Computed values

crystal & space group & system & theory & remark & result \\
\hline
amorphous oxide of In and Ga in the atomic ratio 1:1 & - & O atom (neighbours In at 2.06 Å (which has 5 O), In at 2.06 Å (5 O), In at 2.11 Å (6 O); 2.77 Å from the defect) at an O vacancy (charge 0; the missing O was bonded to 3 In and 1 Ga; nearest metals Ga at 1.5 Å, In at 2.0 Å, In at 2.4 Å, In at 2.5 Å and Ga at 3.5 Å), broadened by 1 eV, energy scale aligned to the experimental peak of ZnO & r2SCAN with half a core hole & not checked against measurements; a learned potential made the glass & peak cross-section of the O K-edge absorption (1st of 3 peaks) 1.09 Mb; peak cross-section of the O K-edge absorption (2nd of 3 peaks) 0.73 Mb; peak cross-section of the O K-edge absorption (3rd of 3 peaks) 0.41 Mb \\
a-Ta₂O₅ between two TiN(001) contacts (5.2 extra O/nm²) & - & Ta atom (bonded to 6 O at 1.87 to 2.18 Å; bonded to the added O; 3.2 Å into the amorphous Ta2O5 from the electrode's outer plane) at interstitial O (1.8 Å into the amorphous Ta2O5 from the electrode's outer plane) in a stack & r2SCAN ΔSCF & atoms' shifts narrowly missed their lab check; one small model of the interface; includes a wider rearrangement of the stack; without the defect, a final state screened by an electron from the metal, up to 1 eV under the poorly screened one; a final state screened by an electron from the metal, up to 1 eV under the poorly screened one & core-level Ta 4f binding-energy shift (relative to the same atom without the defect) -0.01 eV \\
Mg_3/Si(100)-p(2×2), clean, asymmetric dimers & - & lowest total energy among the structures sampled, no cluster-surface reaction & rev-vdW-DF2 & the same calculation in r2SCAN+rVV10 missed its lab check; may include a change of the surface itself; a cluster fell apart in this method; the heaped form may be barely stable, or a saddle & binding energy per atom against isolated adatoms (positive if bound) -0.08 eV; energy to detach one atom as an isolated adatom 0.02 eV \\
amorphous ZrO₂/amorphous Al₂O₃ heterostructure & - & O atom (bonded to 1 Al at 1.82 Å and 2 Zr at 2.08 to 2.13 Å; 2.5 Å from the defect's centre; at the interface) at an O vacancy (charge 0; 1.8 Å into the amorphous ZrO2 from the interface) in a stack & r2SCAN ΔSCF on HSE06 geometries & atoms' shifts narrowly missed their lab check; one small model of the interface & core-level O 1s binding-energy shift (relative to the mean line inside the amorphous ZrO2 without the defect) 0.28 eV \\
one Pb atom on a free-standing octahedral (1T) ZrS₂ monolayer missing one S atom from its upper face & - & - & r2SCAN+rVV10 & not checked against measurements & barrier to pass through the sheet from where it lands (from above) 3.80 eV; barrier to pass through the sheet from where it lands (from below) 2.84 eV \\
gaseous V(NCO)4⁻ & - & triplet, anion of: tetrakis(isocyanato)vanadium & ωB97X-D3(BJ) & - & zero-point energy 1.427 eV \\
α-quartz SiO2 & P3221 & C on Si's site next to Zr on Si's site, charge +1, spin 1/2, about C1 symmetry, nucleus: Zr with 4 O at 1.90 to 2.07 Å, part of the defect, 2.98 Å from the atom with the most spin & DD-PBE0 on HSE06 geometries & - & quadrupole coupling eQVzz/h of ⁹¹Zr 31.7 MHz; net spin on the atom (in its Voronoi cell) -0.001 electrons \\
m-hafnium dioxide & - & complex formed by interstitial F and Ca incorporated on the Hf sublattice, μ_tot(q = -1) = 0 μB, μ_tot(q = -2) = 1 μB & r²SCAN & the same atoms are lower as another defect; it has rearranged away from the named sites; one charge is never the lowest (negative U); this method missed its lab check & transition level above valence band (-1/-2) 1.68 eV; transition level below conduction band (-1/-2) 2.91 eV \\
aqueous-phase scission of the tantalum–oxygen bond in TaO(OH)₂-OTaO(OH)₂ (a molecular model for Ta₂O₅) by the F⁻ ion & - & pathway with the entering group first bound to the metal, at 1 M etchant with 4 more explicit waters & ωB97M-V/C-PCM//B3LYP-D4 & this method missed its lab check; includes the metal's uptake of water; the metal may hold too few waters; forms with a further bridge, which can be much lower, were left out & Gibbs energy of the reactant complex relative to the separated reactants (25 °C) -147.9 kJ/mol; Gibbs energy of the first transition state relative to the separated reactants (Ta-F forms, 25 °C) -114.4 kJ/mol; Gibbs energy of the first intermediate relative to the separated reactants (with the bond whole and a new group other than water on the metal, 25 °C) -189.3 kJ/mol; Gibbs energy of the second transition state relative to the separated reactants (2 H transfers, 25 °C) -133.2 kJ/mol; Gibbs energy of the second intermediate relative to the separated reactants (with the bond whole and a new group other than water on the metal, 25 °C) -176.9 kJ/mol; Gibbs energy of the third transition state relative to the separated reactants (Ta-O breaks, 25 °C) -117.9 kJ/mol \\
β-silicon nitride & - & H incorporated on the N sublattice, H_N on the 2c site (3-fold axis), q = -2, relaxed to H_i beside V_N, phonon–carrier scattering neglected, 1e20 cm^-3 & HSE06 (partly with r2SCAN force constants) + T-matrix and Boltzmann transport & the same calculation in r2SCAN missed its lab check on dopants that give free carriers; the defect's scattering is probably a little low; this method makes the pure crystal's conductivity far too high; rough, as an atom is too loosely held to be harmonic & lattice thermal conductivity at 300 K (perpendicular to c) 73.3 W/(m K); lattice thermal conductivity at 300 K (along c) 138 W/(m K) \\
wurtzite aluminum nitride & P6₃mc & Os incorporated on the Al sublattice, charge -2, spin 3/2, about C3v symmetry, nucleus: N with 3 Al at 1.82 Å and 1 Os at 2.10 Å, 2.1 Å from the atom with the most spin & PBEsol on HSE06 geometries & - & isotropic ¹⁴N hyperfine coupling a 0.03 MHz; axial ¹⁴N hyperfine coupling b (A∥ = a + 2b) -0.56 MHz; quadrupole coupling eQVzz/h of ¹⁴N 1.70 MHz; net spin on the atom (in its Voronoi cell) 0.127 electrons \\
clean (100) facet of ZrN & - & ordered monolayer of the thiol C4H10S (R-SH → RS* + ½ H2, R = butyl), surface density 4.77 molecules per nm², 1 in each cell & r2SCAN+rVV10 on rev-vdW-DF2 geometries & not checked against measurements & reaction energy per molecule (from the uncoated surface and the gas, negative if favourable) -2.33 eV; work function of the uncoated surface 2.28 eV \\